{"formula": "unsupported 8-cation-layer Hf0.5Zr0.5O2 (011) slab cleaved from the monoclinic P21/c phase", "case": "Hf and Zr in alternate planes, with 1 × (O replaced by NH) on each face per 38 Å² cell", "xc": "LDA on r2SCAN+rVV10 geometries", "remark": "not checked against measurements", "surface formation energy (mean of both faces, relative to the crystal and free NH3 and H2O at 0 K) [J/m²]": 2.18, "relative energy (references: monoclinic P21/c bulk, free NH3 and free H2O, 0 K) [meV per cation]": 639.0, "formation energy per NH replacing one O of the pristine slab, using NH3 and producing H2O (negative if favorable) [eV]": 0.990}
{"formula": "substrate-free ZrO2 film 12 cation layers thick, cut parallel to the (100) plane of the antipolar Pbca crystal", "case": "indexed on a 10.1 × 5.3 × 5.1 Å cell, bare", "xc": "PBEsol on r2SCAN+rVV10 geometries", "remark": "not checked against measurements", "surface formation energy (mean of both faces) [J/m²]": 1.72, "energy with respect to the bulk monoclinic (P21/c) phase [meV per cation]": 280.9, "E_rel of the parent crystal (reference: bulk monoclinic P21/c) [meV per cation]": 41.0, "absolute electrostatic potential energy difference between the vacuum regions on either side of the slab [eV]": 0.01}
{"formula": "free-standing (010) slab of polar orthorhombic (Pca21) HfO2 with 6 cation layers", "case": "polar axis c, with 2 × (O replaced by NH) on each face per 26 Å² cell", "xc": "r2SCAN+rVV10", "remark": "not checked against measurements", "surface formation energy (mean of both faces, relative to the crystal and free NH3 and H2O at 0 K) [J/m²]": 3.48, "relative energy (references: monoclinic P21/c bulk, free NH3 and free H2O, 0 K) [meV per cation]": 997.4, "E_rel of the parent crystal (reference: bulk monoclinic P21/c) [meV per cation]": 44.8, "formation energy per NH replacing one O of the pristine slab, using NH3 and producing H2O (negative if favorable) [eV]": 0.944}
{"formula": "Mo", "sg": "Im-3m", "case": "(210) surface, unreconstructed, vicinal to (110)", "xc": "r2SCAN+rVV10 on rescaled PBEsol geometries", "remark": "not checked against measurements", "surface formation energy [J/m²]": 3.71, "observed": "Mo (bcc, Im-3m): mean surface energy = 2.2 J/m²"}